Calculated properties

Calculations on an I-for-As substitution (I_{As}) in Al4Sb3As [P-43m, no. 215] (atomically ordered alloy) with r2SCAN+rVV10 yield a nearest-neighbor I-Al distance (charge state +1) of 2.85 angstrom, an iodine displacement from the lattice site in the +1 charge state of 0.03 angstrom, a nearest-neighbor I-Al distance (charge state 0) of 2.84 angstrom and an iodine displacement from the lattice site in the 0 charge state of 0.05 angstrom.